compound & symmetry & system & observed & theory & result \\
\hline
Fe2Na4Rb2O5 & P42/mnm, #136 & - & - & PBE+U & lattice constant a 6.589 Å; lattice constant c 10.48 Å \\
NiTiSi4 & Amm2, #38 & at a pressure of 7.5 GPa & - & r2SCAN meta-GGA & lattice constant a 3.545 Å; lattice constant b 3.480 Å; lattice constant c 12.18 Å; density 4.839 g/cm³; mean distance to the nearest neighbour 2.426 Å; shortest distance from Ni to its first shell of neighbours 2.412 Å \\
Lu2Y2La2O9 & P3m1, #156 & uniaxial strain ∥ [0001]: -1.2% & - & r2SCAN meta-GGA & lattice constant a 3.738 Å; lattice constant c 17.50 Å; density 7.445 g/cm³; mean distance to the nearest neighbour 2.299 Å; shortest distance from La to its first shell of neighbours 2.277 Å; longest distance from La to its first shell of neighbours 2.693 Å \\
ZnNiLa2O6 & R-3, #148 & - & - & DFT (PBE) & lattice constant a 5.586 Å; lattice constant c 13.21 Å; density 6.950 g/cm³; mean distance to the nearest neighbour 2.028 Å \\
ZnCdSSe & P3m1, #156 & +1% (0001) biaxial strain & - & DFT (PBE) & lattice constant a 4.161 Å; lattice constant c 6.712 Å; density 4.766 g/cm³; mean distance to the nearest neighbour 2.450 Å; shortest distance from Cd to its first shell of neighbours 2.560 Å; longest distance from Cd to its first shell of neighbours 2.682 Å \\
alpha-magnesium antimonide & - & uniaxial strain ∥ [0001]: -1.6% & unstrained Mg3Sb2 (P-3m1): a = 4.57, c = 7.22 Å; unstrained Mg3Sb2 (α, P-3m1): density = 4.088 g/cm³ & DFT (PBEsol) & lattice constant a 4.572 Å; lattice constant c 7.065 Å; density 4.109 g/cm³; mean distance to the nearest neighbour 2.875 Å; shortest distance from Sb to its first shell of neighbours 2.826 Å; longest distance from Sb to its first shell of neighbours 3.073 Å \\
Al8P3As5 & Pm & - & - & DFT (PBEsol) & lattice constant a 6.858 Å; lattice constant b 3.961 Å; lattice constant c 13.14 Å; density 3.229 g/cm³; mean distance to the nearest neighbour 2.407 Å; β of the conventional cell 100.0 ° \\
zinc-blende SiGe & F-43m, #216 & at a pressure of 4 GPa & - & DFT-LDA & lattice constant a 5.420 Å; density 4.202 g/cm³; mean distance to the nearest neighbour 2.347 Å \\
rock-salt scandium arsenide & - & - & a = 5.46 Å (NaCl type) & r2SCAN meta-GGA & lattice constant a 5.481 Å; density 4.836 g/cm³; mean distance to the nearest neighbour 2.740 Å \\
ScAlO3 & Cm & -1.2% uniaxial strain along [001] & unstrained ScAlO3 (perovskite, Pnma): density = 4.28 g/cm³ & DFT (PBEsol) & lattice constant a 12.61 Å; lattice constant b 3.111 Å; lattice constant c 5.843 Å; density 3.598 g/cm³; mean distance to the nearest neighbour 1.862 Å; shortest distance from O to its first shell of neighbours 1.794 Å \\
ZnMgO2 & Pmn21, #31 & uniaxial strain ∥ [001]: -1.5% & - & DFT (PBE) & lattice constant a 3.317 Å; lattice constant b 5.698 Å; lattice constant c 5.162 Å; density 4.142 g/cm³; mean distance to the nearest neighbour 1.989 Å; shortest distance from Zn to its first shell of neighbours 1.997 Å \\
Al5Ag3Mn5 & R3m, #160 & - & - & DFT (PBE) & lattice constant a 13.35 Å; lattice constant c 7.667 Å \\
β-manganese dioxide & - & - & a = 4.39, c = 2.87 Å (pyrolusite (β, rutile type)), density = 5.03 g/cm³ (pyrolusite, 298 K) & DFT (PBEsol) & lattice constant a 4.376 Å; lattice constant c 2.832 Å; density 5.323 g/cm³; mean distance to the nearest neighbour 1.867 Å; shortest distance from O to its first shell of neighbours 1.867 Å; longest distance from O to its first shell of neighbours 1.878 Å \\
GaB5N4P2 & Amm2 & - & - & PBE+D3(BJ) & lattice constant a 6.556 Å; lattice constant b 2.820 Å; lattice constant c 15.11 Å; density 2.874 g/cm³; mean distance to the nearest neighbour 1.571 Å; shortest distance from P to its first shell of neighbours 1.725 Å \\
rutile-type iridium oxide & - & - & a = 4.49, c = 3.14 Å (rutile), density = 11.7 g/cm³ & r2SCAN meta-GGA & lattice constant a 4.507 Å; lattice constant c 3.178 Å; density 11.54 g/cm³; mean distance to the nearest neighbour 1.968 Å; shortest distance from Ir to its first shell of neighbours 1.968 Å; longest distance from Ir to its first shell of neighbours 2.003 Å \\
inverse trirutile Mn2TeO6 & P42/mnm, #136 & uniaxial strain ∥ [110]: -3% & unstrained Mn2TeO6 (trirutile, P42/mnm): a = 4.608, c = 9.114 Å (powder, X-ray diffraction), density = 5.72 g/cm³ (powder, X-ray density) & DFT (PBEsol) & lattice constant a 4.490 Å; lattice constant c 9.191 Å; density 5.979 g/cm³; mean distance to the nearest neighbour 1.919 Å; shortest distance from Mn to its first shell of neighbours 1.887 Å; longest distance from Mn to its first shell of neighbours 1.946 Å \\